Simulation summary

crystal  symmetry  functional  electron effective mass [mₑ]
Sn₂ZnO₃ (tin zinc oxide)  P2₁/m  r2SCAN+rVV10  1.02